orthorhombic TaTiSi4 (#38)
functional: DFT-PBEsol
electronic density of states near the Fermi level (within about 0.2 eV): 0.434 states/eV per atom

tetragonal Pd5Ti3 (#123)
functional: DFT-PBEsol
electronic density of states near the Fermi level (within about 0.4 eV): 0.758 states/eV per atom

rhombohedral Bi7SbTe12 (#160)
functional: PBE+D3(BJ)
remark: doubtful: the gap is so narrow that the bands may be inverted
directional harmonic mean hole mass ⟨1/mh*⟩⁻¹: 0.056 mₑ

W2MoS6O3 (Cmmm)
functional: DFT (LDA)
electronic density of states near the Fermi level (within about 0.4 eV): 0.318 states/eV per atom

GeS2 (Ibam), neutral H interstitial, under -2.4% of biaxial strain in the (001) plane, 36-atom cell, Ge-rich
functional: DFT (LDA)
remark: doubtful: it includes the strain energy of another functional's geometry
E_form: 0.78 eV

ZrS, film, in (10-10) orientation,, about 12 Å thick, with nitrogen in place of the outermost sulfur
functional: DFT-PBEsol
vacuum work function: 2.96 eV

monoclinic PdPtTe2S2 (#6), neutral point defect V(S) (next to 2 Pd and 1 Pt), 24 atoms/cell
functional: PBE+D3(BJ)
electronic density of states near the Fermi level (within about 0.4 eV): 0.376 states/eV per atom

CaC2-type LaC2, (110) surface, 13.8 Å slab
functional: DFT-PBEsol
vacuum work function: 2.52 eV

CrSeTe (P3m1), sheet, 2 layers
functional: rev-vdW-DF2
electronic density of states near the Fermi level (within about 0.2 eV): 0.547 states/eV per atom
spin polarisation near the Fermi level: 65.79 %
highest spin moment of any atom: 2.593 μB

orthorhombic ZrP2 (#62), (010) surface, 3.5 Å slab
functional: BLYP
vacuum work function: 3.85 eV

trigonal AlGa3As4 (#156), (11-20) surface, 10.0 Å slab
functional: rev-vdW-DF2
VBM depth below vacuum: 5.34 eV

orthorhombic Si6C5Ge (#25), neutral point defect V(C) (site 1 of 3), 48 atoms/cell
functional: DFT-r2SCAN
electronic density of states near the Fermi level (within about 0.4 eV): 0.083 states/eV per atom

zinc-blende AlAs (F-43m), (110) surface, 16.1 Å film
functional: DFT-HSE06
electron affinity: 4.14 eV
experiment: AlAs (F-43m): electron affinity 3.5 eV (approximate value)

trigonal SnGe3 (#164), (10-10) surface, film thickness: 14.4 Å, termination: H
functional: DFT-PBEsol
VBM depth below vacuum: 4.18 eV

triclinic MoWSe4 (#2), point defect Sb(Mo), 1-in-4 replacement
functional: r²SCAN+rVV10
remark: doubtful: it includes the strain energy of another functional's geometry
energy of substitution: 4.92 eV

hexagonal NbLiO2 (#194), (11-20) surface, 7.3 Å slab
functional: DFT-PBEsol
remark: doubtful: it includes the strain energy of another functional's geometry
surface energy per unit area: 2.63 J/m²

rhombohedral CrF3 (#167), neutral point defect V(F), 32 atoms/cell
functional: DFT-PBE
cell spin magnetic moment: 25 μB
highest spin moment of any atom: 2.658 μB

cubic ZrN, (001) surface, 11.5 Å slab
functional: DFT-PBE
surface energy per unit area: 1.41 J/m²

wurtzite InN (P63mc), (11-20) surface, 7.2 Å film
functional: HSEsol
electron affinity: 4.79 eV
experiment: InN (P63mc): electron affinity 5.8 eV

rhombohedral In5NAs4 (#160), (11-20) surface, 6.3 Å slab
functional: DFT-r2SCAN
remark: doubtful: it includes the strain energy of another functional's geometry
surface energy per unit area: 0.52 J/m²

tetragonal Zn2TeS (#115)
functional: DFT-PBE
calculated energy gap: 0.91 eV
experiment: ZnS0.5Te0.5 (alloy): band gap 2.36 eV

c-BN, (110) surface, 19.1 Å slab
functional: DFT-PBEsol
electron affinity: 4.29 eV
experiment: BN (cubic, F-43m): electron affinity -0.3 eV

orthorhombic PtZrSi2 (#26), (010) surface, 20.8 Å slab
functional: DFT-r2SCAN
remark: doubtful: it includes the strain energy of another functional's geometry
surface energy per unit area: 2.45 J/m²

tetragonal Mg5S4Te (#119), (100) surface, 4.1 Å slab
functional: DFT-HSE06
calculated energy gap: 2.02 eV